Calculated properties

Formula & Symmetry & System & Theory & Result & measured \\
\hline
monoclinic Al8Fe3Mg9Si12O48 & C2 & - & r2SCAN+U & formation energy per atom -3.1 eV/atom & - \\
rhombohedral ScLuSbAs & R3m & - & r2SCAN+rVV10 & volume 24 Å³/atom & - \\
monoclinic Rh5Al3Mn2Be2Se16 & P2/m & - & r2SCAN & lowest mode Grüneisen parameter among Γ-point phonons above 50 cm⁻¹ -1.25; −∂ln ω/∂ln V of the highest-frequency phonon at Γ 2.35; pressure coefficient dν/dP of the highest optical mode at Γ 10.91 cm⁻¹ per GPa; highest Γ-point phonon frequency without LO–TO splitting 401 1/cm; pressure coefficient of the highest-frequency Raman mode 10.91 cm⁻¹ per GPa; bulk modulus B under hydrostatic conditions 87 GPa & - \\
rhombohedral tin monoxide & R-3 & - & r2SCAN & density 5.15 g/cm^3; energy relative to competing phases 111 meV per atom; cohesive energy per atom 4.34 eV/atom & SnO (tetragonal, P4/nmm): density 6.45 g/cm³ (298 K), cohesive energy 4.3188 eV per atom (0 K) \\
monoclinic Pt3Ir2P10 & P21/c & - & r2SCAN & κL along the highest-κ direction at 300 K (r2SCAN, BTE) 50.23 W/m-K & - \\
tetragonal Bi4BaRb3O12 & P4/mmm & - & r2SCAN+rVV10, from the Fermi surface & average Drude plasma frequency 2.86 eV & - \\
cubic InHo & Pm-3m & - & r2SCAN & formation energy per atom -0.6 eV/atom & - \\
tetragonal Ga2In2Tl2Te9 & P-4 & temperature: 600, bands: hse06, carriers: electrons, doping: 19 & AMSET without the carriers' screening of phonons (r2SCAN's bands fitted to HSE06's, with spin-orbit coupling) & AMSET-predicted Seebeck coefficient α at 600 K for 10¹⁹ cm⁻³ electron doping -295 uV/K; peak n-type thermoelectric power factor S²σ at 600 K from AMSET 11.1 μW/(cm K²); (S²σ)_max along the best-performing axis (n-type, T = 600 K, AMSET) 11.5 μW/(cm K²); n-type power factor anisotropy at 600 K (AMSET, best-axis peak over worst-axis value at the same doping) 1.1; peak n-type ZT at 600 K with an assumed lattice thermal conductivity 0.47 & - \\
tetragonal AlBeMgAgTe4 & I-4 & - & HSE06 & volume 29 Å³/atom & - \\
monoclinic Cd3SrO4 & P2/c & - & harmonic phonons in HSE06 (as a correction to r2SCAN's) & one-dimensional root-mean-square displacement of strontium at 298 K (HSE06) 0.076 Å; strontium phonon band centre (HSE06 hybrid functional) 156 1/cm & - \\
(001) monoclinic NaSbP2S6 surface & P21 & - & r2SCAN & specific surface energy 0.2 J/m^2 & - \\
TiGe7O16 & Fmmm & - & HSE06 & formation energy per atom -1.9 eV/atom & - \\